{"compound": "CoNi2Sn4", "space_group": "R-3m", "method": "r²SCAN", "per-atom electron population of the occupied Sn(5p) states": 2.7, "occupied Sn 5p band center relative to the Fermi level [eV]": -3.61}
{"compound": "C₁₄H₁₁N₃S", "space_group": "C2, no. 5", "method": "r2SCAN+rVV10", "per-atom electron population of the occupied C(2p) states": 2.8, "mean energy of the filled carbon 2p states measured from the valence band edge [eV]": -5.18, "per-atom electron population of the occupied H(1s) states": 0.7, "mean energy of the filled hydrogen 1s states measured from the valence band edge [eV]": -6.33, "per-atom electron population of the occupied N(2p) states": 3.4, "mean energy of the filled nitrogen 2p states measured from the valence band edge [eV]": -5.86}
{"compound": "SrLa₂SnO", "space_group": "P4/mmm, no. 123", "method": "r2SCAN+rVV10", "per-atom electron population of the occupied La(5d) states": 2.1, "occupied La 5d band center relative to the Fermi level [eV]": -2.17, "per-atom electron population of the occupied La(4f) states": 0.2, "occupied La 4f band center relative to the Fermi level [eV]": -2.41, "per-atom electron population of the occupied Sn(5s) states": 1.4, "occupied Sn 5s band center relative to the Fermi level [eV]": -7.42}
{"compound": "Fe4Ru8GaSi3", "space_group": "R-3m", "method": "r²SCAN", "per-atom electron population of the occupied Fe(3d) states": 6.4, "occupied Fe 3d band center relative to the Fermi level [eV]": -3.64, "per-atom electron population of the occupied Ru(4d) states": 7.5, "occupied Ru 4d band center relative to the Fermi level [eV]": -2.76, "per-atom electron population of the occupied Ga(4s) states": 1.1, "occupied Ga 4s band center relative to the Fermi level [eV]": -7.51}
{"compound": "TbCu(SO₄)(OH)₃", "space_group": "Pnma, no. 62", "method": "r2SCAN+U", "per-atom electron population of the occupied Tb(5d) states": 1.1, "mean energy of the filled terbium 5d states measured from the valence band edge [eV]": -4.37, "per-atom electron population of the occupied Cu(3d) states": 9.2, "mean energy of the filled copper 3d states measured from the valence band edge [eV]": -3.22, "per-atom electron population of the occupied H(1s) states": 0.3, "mean energy of the filled hydrogen 1s states measured from the valence band edge [eV]": -6.25}
{"compound": "U₃Si₂C₂", "space_group": "I4/mmm, no. 139", "method": "r²SCAN", "per-atom electron population of the occupied U(6d) states": 2.6, "occupied U 6d band center relative to the Fermi level [eV]": -3.51, "per-atom electron population of the occupied U(5f) states": 2.9, "occupied U 5f band center relative to the Fermi level [eV]": -0.93, "per-atom electron population of the occupied Si(3p) states": 2.3, "occupied Si 3p band center relative to the Fermi level [eV]": -3.14}
{"compound": "ZrAgZnSn", "space_group": "Pmmm, no. 47", "method": "r²SCAN", "per-atom electron population of the occupied Sn(5s) states": 1.5, "occupied Sn 5s band center relative to the Fermi level [eV]": -8.01, "per-atom electron population of the occupied Sn(5p) states": 3.1, "occupied Sn 5p band center relative to the Fermi level [eV]": -3.38}
{"compound": "Ca2FeAl2HSi4BO16", "space_group": "P-1", "method": "r2SCAN+U", "per-atom electron population of the occupied Si(3p) states": 0.9, "mean energy of the filled silicon 3p states measured from the valence band edge [eV]": -6.20, "per-atom electron population of the occupied B(2p) states": 1.0, "mean energy of the filled boron 2p states measured from the valence band edge [eV]": -7.52, "per-atom electron population of the occupied O(2p) states": 5.2, "mean energy of the filled oxygen 2p states measured from the valence band edge [eV]": -4.56}
{"compound": "Ca₄SnP", "space_group": "P4/mmm, no. 123", "method": "r²SCAN", "per-atom electron population of the occupied Sn(5s) states": 1.7, "occupied Sn 5s band center relative to the Fermi level [eV]": -7.40, "per-atom electron population of the occupied Sn(5p) states": 4.6, "occupied Sn 5p band center relative to the Fermi level [eV]": -1.79, "per-atom electron population of the occupied P(3p) states": 4.9, "occupied P 3p band center relative to the Fermi level [eV]": -3.19}
{"compound": "Y₂FeIr₄Si₃", "space_group": "P-4m2, no. 115", "method": "r²SCAN", "per-atom electron population of the occupied Si(3p) states": 2.9, "occupied Si 3p band center relative to the Fermi level [eV]": -4.37}
{"compound": "BaSnF₄ (barium tin tetrafluoride)", "space_group": "Amm2, no. 38", "method": "r²SCAN", "per-atom electron population of the occupied F(2p) states": 5.7, "mean energy of the filled fluorine 2p states measured from the valence band edge [eV]": -3.91}
{"compound": "SrPd3Al2", "space_group": "Cmcm", "method": "r²SCAN", "per-atom electron population of the occupied Pd(4d) states": 9.5, "occupied Pd 4d band center relative to the Fermi level [eV]": -3.32, "per-atom electron population of the occupied Al(3p) states": 2.2, "occupied Al 3p band center relative to the Fermi level [eV]": -3.34}
{"compound": "TlBiGeS₃", "space_group": "P2₁/m, no. 11", "method": "r2SCAN+rVV10", "per-atom electron population of the occupied Ge(4s) states": 1.6, "mean energy of the filled germanium 4s states measured from the valence band edge [eV]": -7.44, "per-atom electron population of the occupied Ge(4p) states": 2.1, "per-atom electron population of the occupied S(3p) states": 4.6, "mean energy of the filled sulfur 3p states measured from the valence band edge [eV]": -2.90}
{"compound": "Ag₂CdSnSe₂S₂", "space_group": "Fmm2, no. 42", "method": "r2SCAN+rVV10", "per-atom electron population of the occupied Ag(4d) states": 9.8, "mean energy of the filled silver 4d states measured from the valence band edge [eV]": -3.31, "per-atom electron population of the occupied Cd(4d) states": 10, "mean energy of the filled cadmium 4d states measured from the valence band edge [eV]": -8.56, "per-atom electron population of the occupied Sn(5s) states": 1.2, "mean energy of the filled tin 5s states measured from the valence band edge [eV]": -8.73}
{"compound": "YMgZn₅", "space_group": "Pnma, no. 62", "method": "r²SCAN", "per-atom electron population of the occupied Y(4d) states": 3.0, "occupied Y 4d band center relative to the Fermi level [eV]": -2.17, "per-atom electron population of the occupied Zn(3d) states": 10, "occupied Zn 3d band center relative to the Fermi level [eV]": -7.73}
{"compound": "BaPtNpO₆", "space_group": "P312, no. 149", "method": "r²SCAN", "per-atom electron population of the occupied Np(5f) states": 3.6, "mean energy of the filled neptunium 5f states measured from the valence band edge [eV]": -1.66, "per-atom electron population of the occupied O(2p) states": 4.7, "mean energy of the filled oxygen 2p states measured from the valence band edge [eV]": -3.04}